Simulation summary

Within DFT-r2SCAN, substitutional N at the O site in low-density amorphous InGaZnO$_{4}$ (ρ = 5.53 g/cm³) (charge -1, as a nitride ion, with N bonded to Zn at 1.97 Å, Zn at 2.00 Å, In at 2.08 Å, In at 2.12 Å) (remark: a learned potential made the glass) is found to have a maximum harmonic wavenumber ν̃_max of the defect atoms, host held fixed of 636 cm^-1 and a Bader charge of that N of -1.50 e.